DFT results

At the r2SCAN+rVV10 level, one NO molecule in amorphous SiO2 with one OH group to six Si (modelled as Si36O75H6) (at one cell's bottleneck, in a ring of 7 Si and 7 O atoms, centred 2.02 Å from the nearest atom of the undisturbed glass, closest contact O to H 2.38 Å, at the transition state) (remark: the glass is a bond-switching model; the search can miss sites where the gas takes an electron or reacts; the top is approximate, as no saddle converged) shows a q_Bader(molecule) of -0.03 e, a spin moment on the molecule normalized to the free-molecule value of 0.96, a separation of the bonded atoms in the molecule of 1.163 Å, a maximum displacement magnitude among the glass matrix atoms of 0.90 Å and an E_strain (glass) of 0.40 eV.
At the r2SCAN+rVV10 level, one H2 molecule in a-In₂O₃ (site of lowest insertion energy in one supercell, nearest atom of the unperturbed glass 2.63 Å from its center, tightest contact H–O 2.37 Å, thermal motion neglected) (remark: a learned potential made the glass; for the intact gas, which may also react with the glass) shows a q_Bader(molecule) of -0.02 e, a separation of the bonded atoms in the molecule of 0.756 Å, a maximum displacement magnitude among the glass matrix atoms of 0.05 Å and an E_strain (glass) of 0.01 eV.
According to r2SCAN+rVV10, one H2O molecule in a-La₂Hf₂O₇ (site of lowest insertion energy in one supercell, nearest atom of the unperturbed glass 2.39 Å from its center, tightest contact H–O 1.41 Å, thermal motion neglected) (remark: a learned potential made the glass; for the intact gas, which may also react with the glass; a lower site may be missing) has a q_Bader(molecule) of -0.07 e, a max. bond length (molecule) of 1.060 Å, a maximum displacement magnitude among the glass matrix atoms of 0.30 Å and an E_strain (glass) of 0.47 eV.
At the r2SCAN+rVV10 level, one NH3 molecule in a-GeSe₂ (site of lowest insertion energy in one supercell, nearest atom of the unperturbed glass 3.22 Å from its center, tightest contact N–Ge 2.15 Å, thermal motion neglected) (remark: a learned potential made the glass; bonds of the glass change) shows a q_Bader(molecule) of 0.09 e, a max. bond length (molecule) of 1.029 Å, a maximum displacement magnitude among the glass matrix atoms of 1.27 Å and an E_strain (glass) of 0.74 eV.
At the r2SCAN+rVV10 level, one H2O molecule in a-TiSi₂O₆ (site of lowest insertion energy in one supercell, nearest atom of the unperturbed glass 2.46 Å from its center, tightest contact H–O 2.10 Å, thermal motion neglected) (remark: a learned potential made the glass; bonds of the glass change) shows a q_Bader(molecule) of 0.05 e, a max. bond length (molecule) of 0.974 Å, a maximum displacement magnitude among the glass matrix atoms of 0.83 Å and an E_strain (glass) of 0.45 eV.
At the r2SCAN+rVV10 level, one N2 molecule in a-GeS₂ (site of lowest insertion energy in one supercell, nearest atom of the unperturbed glass 3.3 Å from its center, tightest contact N–Ge 2.98 Å, thermal motion neglected) (remark: a learned potential made the glass) shows a q_Bader(molecule) of -0.06 e, a separation of the bonded atoms in the molecule of 1.113 Å, a maximum displacement magnitude among the glass matrix atoms of 0.18 Å and an E_strain (glass) of 0.03 eV.
At the r2SCAN+rVV10 level, one H2 molecule in amorphous GeSe (at one cell's bottleneck, centred 2.11 Å from the nearest atom of the undisturbed glass, closest contact H to Se 2.54 Å, at the transition state) (remark: a learned potential made the glass) shows a q_Bader(molecule) of -0.04 e, a separation of the bonded atoms in the molecule of 0.746 Å, a maximum displacement magnitude among the glass matrix atoms of 0.60 Å and an E_strain (glass) of 0.29 eV.
At the r2SCAN+rVV10 level, one triplet O2 molecule in a-As₂Se₃ (TS geometry at one supercell's bottleneck, centred 1.79 Å from the nearest atom of the empty host, with a closest O–Se contact of 2.81 Å) (remark: a learned potential made the glass; the search can miss sites where the gas takes an electron or reacts; a lower path may be missing; the top is approximate, as no saddle converged) shows a q_Bader(molecule) of -0.17 e, a spin moment on the molecule normalized to the free-molecule value of 0.92, a separation of the bonded atoms in the molecule of 1.235 Å, a maximum displacement magnitude among the glass matrix atoms of 2.13 Å and an E_strain (glass) of 0.63 eV.
According to r2SCAN+rVV10, one CO2 molecule in hydrogenated amorphous carbon (a-C:H, 36 at.% H, C₉₆H₅₄ cell) (at one cell's bottleneck, in a ring of 23 C atoms, centred 1.52 Å from the nearest atom of the undisturbed glass, closest contact O to H 1.83 Å, at the transition state) (remark: the glass is a bond-switching model; for the intact gas, which may also react with the glass) has a q_Bader(molecule) of -0.08 e, a max. bond length (molecule) of 1.167 Å, a maximum displacement magnitude among the glass matrix atoms of 0.68 Å and an E_strain (glass) of 0.69 eV.
At the r2SCAN+rVV10 level, one triplet O2 molecule in amorphous HfO2 (at one cell's lowest site, centred 2.48 Å from the nearest atom of the undisturbed glass, closest contact O to Hf 2.45 Å, at rest) (remark: a learned potential made the glass; the search can miss sites where the gas takes an electron or reacts) shows a q_Bader(molecule) of -0.13 e, a spin moment on the molecule normalized to the free-molecule value of 0.93, a separation of the bonded atoms in the molecule of 1.229 Å, a maximum displacement magnitude among the glass matrix atoms of 0.13 Å and an E_strain (glass) of 0.15 eV.
At the r2SCAN+rVV10 level, one triplet O2 molecule in amorphous Ta2O5 (at one cell's bottleneck, in a ring of 6 Ta and 6 O atoms, centred 1.67 Å from the nearest atom of the undisturbed glass, closest contact O to O 2.32 Å, at the transition state) (remark: a learned potential made the glass; bonds of the glass change; the search can miss sites where the gas takes an electron or reacts) shows a q_Bader(molecule) of -0.16 e, a spin moment on the molecule normalized to the free-molecule value of 0.89, a separation of the bonded atoms in the molecule of 1.246 Å, a maximum displacement magnitude among the glass matrix atoms of 1.08 Å and an E_strain (glass) of 1.18 eV.
According to r2SCAN+rVV10, one N2 molecule in a-HfAl₂O₅ (site of lowest insertion energy in one supercell, nearest atom of the unperturbed glass 2.12 Å from its center, tightest contact N–O 2.40 Å, thermal motion neglected) (remark: a learned potential made the glass; for the intact gas, which may also react with the glass) has a q_Bader(molecule) of -0.10 e, a separation of the bonded atoms in the molecule of 1.113 Å, a maximum displacement magnitude among the glass matrix atoms of 0.50 Å and an E_strain (glass) of 0.45 eV.